## Li3ScNi2 (space group #227)
DFT-r2SCAN results
net spin moment: 0.00 Bohr magnetons per atom

## Sr2TaP2 (space group Ibam)
DFT-r2SCAN results
net spin moment: 0.00 Bohr magnetons per atom